We ran r2SCAN+rVV10 on the ligand transfer F* + Hacac → acac* + HF, which hands acac to a top Al atom (originally bonded to 2 O and 2 F) on fluorinated alpha-Al2O3(0001), 10.2 F/nm² (surface unit cell of 1.37 nm²) (remark: the starting site has a lower form) and found that its new oxygen–aluminum bond length in the product is 1.79 Å.